## Ta3W3C2N4 in P3m1, neutral Ta vacancy (site 1 of 3), 48-atom cell
MVS results
DOS near E_F (about ±0.4 eV): 0.194 states/eV per atom

## Ca2PN3 in Cmce, No. 64, (001) surface plane, thickness t = 16.8 Å
DFT-r2SCAN results
theoretical band gap: 3.0 eV

## CuFeSb, (100) film, about 8 Å thick
rVV10 results
net spin moment: 0.7 μ_B/atom

## AgCu4Bi in F-43m, Mg substituting for Ag, 1 in 4
MS-B86bl results
substitutional energy: -0.9 eV

## MoAl2 intermetallic in Cmcm, No. 63
PET-MAD-S 1.6 (machine-learned potential) results
shear modulus (VRH average): 118.6 GPa
E_VRH: 280.0 GPa
VRH Poisson's ratio: 0.181
polycrystalline longitudinal sound velocity: 7.423 km s⁻¹
transverse sound velocity v_t of the polycrystalline aggregate: 4.634 km s⁻¹
elastic-constant Debye temperature T_D: 616.0 K

## Ca5Ag intermetallic in P4/mmm, No. 123, (110) surface plane, thickness t = 8.0 Å
HISS results
remark: doubtful: it includes the strain energy of another functional's geometry
γ_surf: 0.5 J/m^2

## GeSi3 in P3m1, B substituting for Si (site 3 of 6), 1 in 24
PET-OMat-S (machine-learned potential) results
substitutional energy: 0.7 eV

## Ni2CuAl4 intermetallic in R-3m, No. 166, (10-11) surface plane, thickness t = 10.4 Å
DFT-PBEsol results
γ_surf: 2.0 J/m^2

## AgGaTe2 in I-42d, Ti substituting for Ag, 1 in 8
DFT-HSE06 results
theoretical width of the largest electronic gap close to E_F: 0.931 eV
theoretical occupied-unoccupied gap: 0.000 eV
experiment: undoped AgGaTe2 (chalcopyrite, I-42d): band gap 1.32 eV (300 K)

## La5Ag4 intermetallic in C2/m, No. 12, (010) surface plane, thickness t = 4.0 Å
r2SCAN+D3(BJ)+SOC results
DOS near E_F (about ±0.2 eV): 1.368 states/eV per atom

## Ca3ZnAl3Sn2 intermetallic in P-62m, No. 189, (10-10) surface plane, thickness t = 6.3 Å
DFT (LDA) results
work function Φ: 3.6 eV

## MoCo3Al2 in P4/mmm, (101) surface, 5.2 Å film
DFT-r2SCAN results
γ_surf: 3.0 J/m^2